Al₆Si₅ (aluminum silicide) (space group R3̄c, #167) by r²SCAN (remark: without LO-TO splitting) => top optical phonon 427 cm-1